Calculated properties

Within r2SCAN, cubic PdSe (No. 225) (remark: doubtful: it includes the strain energy of another functional's geometry) is found to have a structural energy difference relative to the P42/m form of 140.4 meV/atom.